Computed values

formula	case	method	remark	E<sub>bind</sub> (> 0 if bound) relative to interstitial F 5.4 Å into amorphous SiO<sub>2</sub>, E<sub>F</sub> at VBM (a-InGaZnO<sub>4</sub>) [eV]	F binding energy relative to interstitial F 5.4 Å into a-SiO<sub>2</sub>, positive if bound, E<sub>F</sub> at midgap of a-InGaZnO<sub>4</sub> [eV]	E<sub>B</sub>, positive when bound, relative to interstitial F 5.4 Å deep in amorphous SiO<sub>2</sub>, E<sub>F</sub> = E<sub>CBM</sub> of amorphous InGaZnO<sub>4</sub> [eV]
missing O atom with F added, near the boundary of amorphous SiO<sub>2</sub> on amorphous InGaZnO<sub>4</sub> (model 2)	in the amorphous SiO<sub>2</sub>, 1.8 Å away from interface 2	DFT (r2SCAN)	one site in one model; not checked against measurements	2.87	3.62	4.07